Computed values

Within HSE06 ΔSCF on r²SCAN geometries, a Ga atom (neighbours O at 1.88, 1.94, 1.96 and 2.11 Å; H at 1.59 Å; nearest metal Ga at 2.88 Å; 1.59 Å from the defect) at an O vacancy holding one H (charge -1; as H on metal; the missing O was bonded to 3 Ga; nearest metals Ga at 1.5 Å, Ga at 1.7 Å, Ga at 2.0 Å, Ga at 3.1 Å and Ga at 3.3 Å) in am-Ga2O3 (remark: not checked against measurements; a learned potential made the glass; metals trap two of the electrons; without the cell's charged background, about 0.2 eV higher per unit of positive charge) is found to have a core-electron binding energy shift ΔCEBE of Ga 2p from the Ga mean in the defect-free film of -0.33 eV.
A Ga atom (bonded to 1 H at 1.83 Å and 4 N at 1.97 to 2.03 Å; bonded to the added H; 3.5 Å into the GaN from the interface at the Ga face (0001) of GaN) at interstitial H (charge -1; 2.9 Å into the GaN from the interface at the Ga face (0001) of GaN) in a stack of pseudomorphic Al0.25Ga0.75N layer on a GaN(0001) substrate was studied in r²SCAN ΔSCF on HSE06 geometries (remark: atoms' shifts narrowly missed their lab check; one small model of the interface; the alloy is an ordered stand-in), where its Ga 2p core-level shift relative to the same atom in the defect-free structure equals -0.69 eV.